crystal, case, method, remark, activation enthalpy at 298 K relative to the separated reactants on the singlet surface [kJ/mol]
the gas-phase reaction RuCp2 + SiCl(OSiH3)3 → RuCpCl + Si(OSiH3)3(cyclo[CHCHCHCHCH]), second reactant: a molecular model of a chloride; surface modeled: silica, r²SCAN-D4//ωB97X-D3(BJ), not checked against measurements; the saddle lies below the separated products, 206.3